Calculated properties

| formula | symmetry | case | functional | remark | surface energy [J m⁻²] | experiment |
|---|---|---|---|---|---|---|
| Ca3InN3(001) surface | Cmcm, no. 63 | film thickness 5.0 Å | SevenNet-l3i5 (machine-learned potential) | - | 0.49 | - |
| Co4Ga3Ge | P4/mmm | (110) surface, 4.0 Å film | PET-OMat-S (machine-learned potential) | - | 1.23 | - |
| Zn2STe(11-20) surface | R3m, no. 160 | film thickness 6.1 Å | DFT (PBEsol) | - | 0.34 | - |
| Cd5SSe4(100) surface | I-4, no. 82 | film thickness 4.8 Å | vdW-DF2 | doubtful: it includes the strain energy of another functional's geometry | 0.62 | - |
| BaRhBiO6(11-20) surface | P312, no. 149 | film thickness 10.8 Å | BEEF-vdW | doubtful: it includes the strain energy of another functional's geometry | 0.60 | - |
| NaBeP(11-20) surface | P-6m2, no. 187 | film thickness 3.7 Å | DFT (PBEsol) | - | 0.93 | - |
| TaWCN(11-20) surface | P-6m2, no. 187 | film thickness 7.3 Å | HSE06 hybrid DFT | doubtful: it includes the strain energy of another functional's geometry | 3.53 | - |
| Cs2AsF5(100) surface | I4mm, no. 107 | film thickness 9.9 Å | r2SCAN meta-GGA | - | 0.19 | - |
| AuCuIn | I4/mmm | (001) surface, 6.8 Å film | vdW-DF-cx | doubtful: it includes the strain energy of another functional's geometry | 1.07 | - |
| La3FeAl3Si2(10-10) surface | P-62m, no. 189 | film thickness 18.3 Å | DFT-LDA | doubtful: it includes the strain energy of another functional's geometry | 1.22 | - |
| PtSbSe | P213 | (001) surface, 9.5 Å film | rev-vdW-DF2 | doubtful: it includes the strain energy of another functional's geometry | 0.58 | - |
| σ-Ni2P2O7 | P21/c | (010) surface, 9.8 Å film | HSE06 hybrid DFT | not the ground state | 0.56 | - |
| SrMgAgZn | R3m | (11-20) surface, 7.0 Å film | PET-MAD-S 1.6 (machine-learned potential) | - | 0.75 | - |
| BaPb3(0001) surface | R-3m, no. 166 | film thickness 14.2 Å | DFT (PBEsol) | - | 0.44 | - |
| AgPbSeF(100) surface | P4/nmm, no. 129 | film thickness 8.2 Å | MACE-MPA-0 (machine-learned potential) | - | 0.27 | - |
| YCuOSe(100) surface | P4/nmm, no. 129 | film thickness 9.6 Å | DFT (PBEsol) | - | 0.96 | - |
| Zr2Ti2C3 | C2/m | (010) surface, 4.8 Å film | r2SCAN meta-GGA | - | 3.05 | - |
| Ti2RhC(11-20) surface | R-3m, no. 166 | film thickness 8.9 Å | SevenNet-0 (machine-learned potential) | - | 2.35 | - |
| Mg2Pd3Sn | P-3m1 | (10-10) surface, 11.7 Å film | MS0 | doubtful: it includes the strain energy of another functional's geometry | 1.23 | - |
| RbNiInCl6 | P312 | (11-20) surface, 6.3 Å film | MACE-MPA-0 (machine-learned potential) | - | 0.12 | - |
| CuCd2InSe4(010) surface | Cm, no. 8 | film thickness 6.3 Å | r2SCAN meta-GGA | - | 0.38 | - |
| AmP (americium phosphide) | Fm-3m, no. 225 | (110) surface, film thickness 8.0 Å | HSEsol | doubtful: it includes the strain energy of another functional's geometry | 1.03 | - |
| ScZnSn(010) surface | Pnma, no. 62 | film thickness 4.3 Å | r²SCAN+SOC | doubtful: it includes the strain energy of another functional's geometry | 1.06 | - |
| La2Sc3(11-20) surface | R-3m, no. 166 | film thickness 6.8 Å | HSEsol | doubtful: it includes the strain energy of another functional's geometry | 1.11 | - |
| LiCaGaN2(010) surface | P21/c, no. 14 | film thickness 6.9 Å | PET-OMat-S (machine-learned potential) | - | 1.19 | - |
| MnCoAlB2(010) surface | Amm2, no. 38 | film thickness 10.1 Å | HSEsol | doubtful: it includes the strain energy of another functional's geometry | 3.41 | - |
| Nb2Fe(100) surface | I4/mmm, no. 139 | film thickness 4.7 Å | MEAM (force field) | - | 2.43 | - |
| La2Sc2Bi2P(100) surface | I4/mmm, no. 139 | film thickness 4.8 Å | PET-MAD-S 1.6 (machine-learned potential) | - | 0.84 | - |
| K3BAs2 | C2/c | (110) surface, 6.3 Å film | HSE06 hybrid DFT | - | 0.22 | - |
| BaSiF6 (barium silicofluoride) | R-3m, no. 166 | (11-20) surface, film thickness 3.6 Å | HSEsol+SOC | doubtful: it includes the strain energy of another functional's geometry | 0.31 | - |
| Y4RhNi(110) surface | C2/c, no. 15 | film thickness 12.4 Å | HSE06 hybrid DFT | doubtful: it includes the strain energy of another functional's geometry | 0.97 | - |
| bct Sn | I4/mmm | (001) surface, 11.8 Å film | r2SCAN meta-GGA | - | 0.34 | Sn (phase not stated): mean surface energy 0.685 J/m² (at high temperature, zero creep) |